| compound | system | functional | remark | solute binding energy relative to a substitutional site in bulk NiSi2, negative if bound [eV] |
|---|---|---|---|---|
| As substituting for Si at the metastable form of the coincidence interface of Si-terminated NiSi2(111) with O-terminated α-quartz SiO2(0001) | substituting on the most open Si site, one solute atom per 0.88 nm², matched at 7:4 surface cells, rotated by 19.1°, SiO2 strained by 2.4% and 2.4% | r²SCAN | not checked against measurements; an idealized interface, with no sites tried inside the SiO2; the partner has distorted; the clean interface may be only metastable | -1.33 |
| Sb on an interfacial Si site (coincidence interface, Si-terminated NiSi2(111) / Ta-terminated WC-type TaN(0001)) | substituting on the most compressed Si site, one solute atom per 0.88 nm², matched at 7:12 surface cells, rotated by 10.9°, TaN strained by -1% and -1% | r²SCAN | not checked against measurements; an idealized interface, with no sites tried inside the TaN | -0.33 |